{"compound": "InGa₃N₄(010) [wurtzite (11-20)] deposited on Ga₂AsP(001) [zincblende (100)]", "method": "r2SCAN+rVV10 with HSE06 band edges", "valence band offset (film relative to the substrate) [eV]": -0.77, "conduction band offset (film relative to the substrate) [eV]": -0.34}